Calculations on O migration by the interstitial mechanism in Ni2Si (Pnma) with r2SCAN+rVV10 on rescaled r2SCAN geometries (remark: not checked against measurements) yield an activation barrier for 3D migration neglecting zero-point vibrational energy of 1.37 eV and an activation energy for three-dimensional migration including r2SCAN zero-point energy of 1.37 eV.
Calculations on N$_\text{i}$ migration in copper (Cu) (Fm$\bar{3}$m) with PBEsol on rescaled r2SCAN geometries (remark: the same calculation in r2SCAN missed its lab check on diffusivities) yield an activation barrier for 3D migration neglecting zero-point vibrational energy of 1.10 eV and an activation energy for three-dimensional migration including r2SCAN zero-point energy of 1.07 eV.
With DFT-r2SCAN, we obtain for C$_\text{i}$ migration in iridium (Ir) (Fm$\bar{3}$m) (remark: this method missed its lab check on diffusivities) an activation barrier for 3D migration neglecting zero-point vibrational energy of 1.55 eV and a migration energy for three-dimensional diffusion including zero-point energy of 1.54 eV.
Calculations on F migration by the interstitial mechanism in TiSi2 (Fddd) with DFT-r2SCAN (remark: not checked against measurements) yield an activation barrier for 3D migration neglecting zero-point vibrational energy of 0.57 eV and a migration energy for three-dimensional diffusion including zero-point energy of 0.57 eV.
Calculations on H$_\text{i}$ migration in RuTi (Pm$\bar{3}$m) with DFT-r2SCAN (remark: not checked against measurements) yield an activation barrier for 3D migration neglecting zero-point vibrational energy of 0.36 eV and a migration energy for three-dimensional diffusion including zero-point energy of 0.35 eV.
Calculations on C$_\text{i}$ migration in ruthenium monosilicide (RuSi) (Pm$\bar{3}$m) with RPBE on rescaled r2SCAN geometries (remark: not checked against measurements) yield an activation barrier for 3D migration neglecting zero-point vibrational energy of 1.42 eV and an activation energy for three-dimensional migration including r2SCAN zero-point energy of 1.39 eV.
With r2SCAN+rVV10 on rescaled r2SCAN geometries, we obtain for P$_\text{i}$ migration in IrAl (Pm$\bar{3}$m) (remark: not checked against measurements; the real crystal is probably full of vacancies, unlike this ideal one; the small cell strains the interstitial, raising its energy; the small cell strains the saddle, raising its energy) an activation barrier for 3D migration neglecting zero-point vibrational energy of 0.63 eV and an activation energy for three-dimensional migration including r2SCAN zero-point energy of 0.61 eV.
Calculations on H$_\text{i}$ migration in osmium (Os) (P6$_3$/mmc) with DFT-r2SCAN (remark: this method missed its lab check on activation energies) yield an activation barrier for 3D migration neglecting zero-point vibrational energy of 0.72 eV and a migration energy for three-dimensional diffusion including zero-point energy of 0.80 eV.